Calculated properties

Formula	Symmetry	Case	Method	Longest Ge–neighbour distance in the first coordination sphere [Å]	Perpendicular strain ε⊥ along the (001) normal [%]
PtPd3SiGe3	Pm	-2% biaxial strain in the (001) plane	DFT-PBE	2.900	2.228